DFT results

VHf8Zn7F48 (#148) was studied in PBE0, where its theoretical energy gap equals 4.20 eV.
HgMg (#221) was studied in r2SCAN, where its K_0 equals 56 GPa.
CuNaS2 (#14) was studied in r2SCAN+rVV10, where its ΔE_f equals -0.57 eV per atom.
Ta3Sm2O8S2 (#58) was studied in r2SCAN (remark: 4f levels left out), where its theoretical minimum direct band gap equals 1.23 eV.
Within r2SCAN+rVV10, Sc3AsS2 (Immm) is found to have a volume of 18.5 Å³ per atom.
Within r2SCAN, a neutral Va_Co center in Pt2CoFe (#123) is found to have a change in net magnetic moment per vacancy of -1.87 μB.
Within r2SCAN+D4, a neutral Va_S center in Bi3SbS6 (#11) (S-rich) is found to have an E_form of 1.73 eV.
Within r2SCAN, MgCs2F4 (001) (#139) is found to have a surface energy σ of 0.10 J/m^2.
Within r2SCAN, Sn2Te3 (#62) is found to have a ΔE_f of -0.18 eV per atom.
Within r2SCAN, Co5Ir3 (C2/c) is found to have a net spin moment of 1.35 Bohr magnetons per atom.
TiAgLaO4 (#129) was studied in HSEsol, where its theoretical energy gap equals 3.01 eV.
Within the study of doping limits (r2SCAN, against HSE06's band edges), ZnBa2TeO6 (#225) is found to have an n-type Fermi-level limit below E_C of -0.57 eV and a VBM-referenced Fermi energy at the hole-doping limit of 0.99 eV.
Within r2SCAN, Nd5Te7 (001) (#12) is found to have an E_ad (intact H2O, r2SCAN) of -1.10 eV.
CaCoO3 (C2/m) was studied in r2SCAN, where its ΔE_f equals -1.99 eV per atom.
V2CrCsO7 (100) (#13) was studied in HSE06, as a correction to r2SCAN+rVV10, where its HSE06-calculated ionization energy (IE) equals 4.53 eV and its EA (HSE06, most stable surface) equals 1.45 eV.
CoFe3 (100) (#123) was studied in r2SCAN, where its hydrogen adsorption energy calculated with the r²SCAN functional equals -0.77 eV, its sulfur adsorption energy calculated with the r²SCAN functional equals -2.59 eV and its r²SCAN adsorption energy difference ΔE_H* − ΔE_S* equals 1.82 eV.
Within HSE06, Sn4CaTe5 (#139) is found to have a theoretical energy gap of 0.53 eV.
Sn7Rh2Sr3 (001) (#65) was studied in r2SCAN, where its surface energy σ equals 0.75 J/m^2.
Within r2SCAN, Cu3PbS4 (#156) is found to have a calculated density of 5.58 g cm⁻³, an energy relative to competing phases of 35 meV/atom, an E_coh of 3.64 eV per atom and a Fermi-level density of states of 0.22 per eV per atom.
ScPd3Zn2 (Cmmm) was studied in r2SCAN, where its volume equals 15.0 Å³ per atom.
A Ca_i center in HfCa6O8 (#225) was studied in r2SCAN, against HSE06's band edges, where its ionization energy of the deepest defect level, measured from the nearer band edge equals 0.50 eV.
Within r2SCAN, the (103) surface of BaMg5Ga2 (Immm) is found to have a surface energy σ of 0.76 J/m^2.
Within PBEsol, Ti6ZnSb (P-6m2) is found to have a ΔE_f of -0.27 eV per atom.
Ag3Sn3Se8 (R-3m) was studied in r2SCAN+rVV10, where its ΔE_f equals -0.30 eV per atom.